Computed values

Compound & Space group & Theory & Remark & ΔEf [eV per atom] \\
\hline
Hf3N6TiZr2 & Cm & DFT-PBE & - & -1.75 \\
NaInGeF6 & F-43m & DFT-PBE & - & -2.40 \\
MgPtO2 & R-3m & MACE-MPA-0 (machine-learned potential) & - & -1.62 \\
Pt4GeSi3 & R3m & vdW-DF-cx & doubtful: it includes the strain energy of another functional's geometry & -0.48 \\
In5PSb4 & R3m & rSCAN & doubtful: it includes the strain energy of another functional's geometry & -0.22 \\
PRuSc & P-62m & DFT-PBEsol & - & -1.25 \\
Al3GaN4 & Cm & PET-MAD-S 1.6 (machine-learned potential) & - & -1.40 \\
HfSi2Ti & Cmmm & revTPSS & doubtful: it includes the strain energy of another functional's geometry & -0.59 \\